DFT results

Calculations on FeTb2Si2 (C2/m, No. 12) with DFT (r2SCAN) yield a maximum atomic-sphere spin moment excluding 4f moments of 2.43 μB.
With DFT (r2SCAN), we obtain for CoTbGe (Pnma, No. 62) a maximum atomic-sphere spin moment excluding 4f moments of 1.37 μB, an average spin splitting in the highest 1 eV of occupied states of 0.037 eV, a mean spin splitting ⟨ΔEs⟩ of the empty bands (lowest 1 eV) of 0.058 eV, a maximal spin polarization P of the charge current of 27 % and a stabilization energy of the best altermagnetic state over the best competing magnetic state of 0.5 meV per magnetic atom.
With DFT (r2SCAN), we obtain for CrBeDy3S7 (P6_3, No. 173) a maximum atomic-sphere spin moment excluding 4f moments of 2.62 μB, an average spin splitting in the highest 1 eV of occupied states of 0.016 eV, a mean spin splitting ⟨ΔEs⟩ of the empty bands (lowest 1 eV) of 0.019 eV and a stabilization energy of the best altermagnetic state over the best competing magnetic state of 0.0 meV per magnetic atom.
With DFT (r2SCAN), we obtain for Ba2SmCu3O7 (Pmmm) a maximum atomic-sphere spin moment excluding 4f moments of 0.42 μB.
Calculations on Ga2Mn3Dy3Si (P-62m, No. 189) with DFT (r2SCAN) yield a maximum atomic-sphere spin moment excluding 4f moments of 3.88 μB.
Calculations on CrNdGe3 (P6_3/mmc, No. 194) with DFT (r2SCAN) yield a maximum atomic-sphere spin moment excluding 4f moments of 2.71 μB and a stabilization energy of the best altermagnetic state over the best competing magnetic state of -70 meV per magnetic atom.
Calculations on Fe3Tm2Si5 (P4/mnc, No. 128) with DFT (r2SCAN) yield a maximum atomic-sphere spin moment excluding 4f moments of 0.75 μB and a stabilization energy of the best altermagnetic state over the best competing magnetic state of -3.1 meV per magnetic atom.
Calculations on 6H-Ru2NdBa3O9 with DFT (r2SCAN) yield a maximum atomic-sphere spin moment excluding 4f moments of 1.35 μB and a stabilization energy of the best altermagnetic state over the best competing magnetic state of -96 meV per magnetic atom.
With DFT (r2SCAN), we obtain for CoDyC (P4_2/mmc, No. 131) a maximum atomic-sphere spin moment excluding 4f moments of 1.33 μB and a stabilization energy of the best altermagnetic state over the best competing magnetic state of -144 meV per magnetic atom.
With DFT (r2SCAN), we obtain for BiCo2Ho5 (I4/mcm, No. 140) a maximum atomic-sphere spin moment excluding 4f moments of 1.08 μB and a stabilization energy of the best altermagnetic state over the best competing magnetic state of -14 meV per magnetic atom.
With r²SCAN+rVV10, we obtain for Cs2Tm2USe6 (C2/m) a maximum atomic-sphere spin moment excluding 4f moments of 1.98 μB.
Calculations on Mn2NdBaO5 (P4/mmm, No. 123) with r²SCAN+U yield a maximum atomic-sphere spin moment excluding 4f moments of 3.69 μB.
Calculations on CoTb2Ge2 (C2/m, No. 12) with DFT (r2SCAN) yield a maximum atomic-sphere spin moment excluding 4f moments of 1.12 μB.
With DFT (r2SCAN), we obtain for Co2SmGe2 (I4/mmm, No. 139) a maximum atomic-sphere spin moment excluding 4f moments of 1.02 μB.
With DFT (r2SCAN), we obtain for Cr2NdB6 (Immm, No. 71) a maximum atomic-sphere spin moment excluding 4f moments of 1.13 μB.
With DFT (r2SCAN), we obtain for FeTb2C4 (Ibam, No. 72) a maximum atomic-sphere spin moment excluding 4f moments of 0.60 μB.
Calculations on IrMgNd2O6 (P2_1/c, No. 14) with DFT (r2SCAN) yield a maximum atomic-sphere spin moment excluding 4f moments of 0.45 μB and a stabilization energy of the best altermagnetic state over the best competing magnetic state of -5.5 meV per magnetic atom.
Calculations on Nd2CuO4 (Cmce) with r²SCAN+U yield a maximum atomic-sphere spin moment excluding 4f moments of 0.61 μB, an average spin splitting in the highest 1 eV of occupied states of 0.014 eV, a mean spin splitting ⟨ΔEs⟩ of the empty bands (lowest 1 eV) of 0.006 eV and a stabilization energy of the best altermagnetic state over the best competing magnetic state of 0.0 meV per magnetic atom.
Calculations on CoSmSb2 (P4/nmm, No. 129) with DFT (r2SCAN) yield a maximum atomic-sphere spin moment excluding 4f moments of 1.36 μB.
Calculations on GaCo3Sm3 (Cmcm, No. 63) with DFT (r2SCAN) yield a maximum atomic-sphere spin moment excluding 4f moments of 1.48 μB and a stabilization energy of the best altermagnetic state over the best competing magnetic state of -95 meV per magnetic atom.
Calculations on ErCr6Ge6 (Amm2) with DFT (r2SCAN) yield a maximum atomic-sphere spin moment excluding 4f moments of 2.77 μB.